Simulation summary

When AlGa3Se4F4 (P3m1) is calculated with r2SCAN+D3(BJ), the elastic constant C13 is 14.96 GPa, the elastic constant C33 is 34.01 GPa, the elastic constant C44 is 11.17 GPa and the Poisson's ratio (Hill average) is 0.260. When L12 TiNi3 (Pm-3m) is calculated with DFT-LDA, the density of states within about 0.4 eV of the Fermi level is 0.905 states/eV per atom. When Cd2PAt (I-42d) is calculated with HSE, the volume is 33.6 Å³/atom. When CsTlO2 (R-3m) is calculated with DFT-LDA, the shear modulus (Hill average) is 30.79 GPa, the Young's modulus (Hill average) is 82.94 GPa, the elastic constant C11 is 140.5 GPa, the elastic constant C12 is 86.37 GPa and the elastic constant C13 is 52.64 GPa. We ran GGA-PBEsol on Ca4N2HI (R-3m) and found that its volume is 18.7 Å³/atom. We ran r²SCAN on LaFe2Ga2 (I4/mmm) and found that its volume is 18.7 Å³/atom. When Pb2Ge3 (R3m) is calculated with HSE12, the calculated band gap is 0.00 eV. We ran r²SCAN on CdSnTeO6 (P312) (remark: doubtful) and found that its hole mass (harmonic mean over directions) is 1.229 m_e. When TaVIr6Al4 (I4/mmm) is calculated with DFT-LDA, the volume is 13.5 Å³/atom. We ran HSE12 on Na2YBiO4 (P2/m) and found that its lowest optical phonon at the zone centre (negative if imaginary) is -57.71 cm⁻¹. When CsLiCdTeSe (C2221) is calculated with DFT-LDA, the hole mass (harmonic mean over directions) is 0.386 m_e and the highest zone-centre vibration of the computed cell is 341.2 cm⁻¹. We ran evGW0@r2SCAN on BaScLiSSe2 (Cmcm) (+2% biaxial strain in the (100) plane, other dimensions held) and found that its calculated band gap is 2.98 eV. When Ta5Ru (Cmmm) is calculated with PET-OMat-S (machine-learned potential), the bulk modulus is 209 GPa. We ran DFT-LDA on GeVTe3 (R-3) and found that its net moment is 0.40 μB/atom. We ran DFT-LDA on NaAlS2 (C2/c) (remark: doubtful: it relaxed to a cell whose proportions differ from the given one's by over 8%) and found that its transverse speed of sound in a polycrystal is 2.697 km/s and its elastic Debye temperature is 329.1 K. When Ca3S2Te (P-3m1) is calculated with GGA-PBEsol, the elastic constant C13 is 34.79 GPa, the elastic constant C33 is 89.98 GPa, the elastic constant C44 is 42.96 GPa, the Poisson's ratio (Hill average) is 0.228, the longitudinal speed of sound in a polycrystal is 5.392 km/s and the transverse speed of sound in a polycrystal is 3.201 km/s.